Calculated properties

* sapphire (Al2O3), O_i, charge +2, spin 1, about C1 symmetry, nucleus: O with 4 Al at 1.87 to 2.03 Å, 2.29 Å from the atom with the most spin: hybrid DFT (HSE06) (remark: a lower, rearranged state exists; the ground state is unsure) a_iso(¹⁷O) -6.51 MHz, ¹⁷O anisotropic hfi parameter (A∥ − a)/2 -6.85 MHz, quadrupolar coupling constant χ of oxygen-17 1.77 MHz, η_EFG 0.89, atomic spin population (Voronoi partitioning) 0.075 electrons, s-orbital spin population in the atom's PAW sphere 0.002 electrons
* amorphous InGaZnO4 (cooled at 3 K/ps), Ga atom (bonded to 4 O at 1.80 to 1.90 Å), defect-free, quenched sample 3: HSE06 on r²SCAN geometries (remark: such values missed their lab check; a learned potential made the glass) C_Q (e²qQ/h) of ⁷¹Ga -21.6 MHz
* Pd5CdP (space group No. 123), r2SCAN-optimized geometry: DFT-PBEsol ⟨v_F⟩ 6.15 ×10⁵ m/s
* O in place of one N atom 2.1 Å below the TiN(100) surface: r²SCAN+rVV10 on rescaled rev-vdW-DF2 geometries (remark: the same calculation in rev-vdW-DF2 missed its lab check on pure metals; run without spin, though it may be magnetic) substitution energy (O taken from gaseous H2O minus H2, N returned to gaseous NH3 minus 3/2 H2) 0.31 eV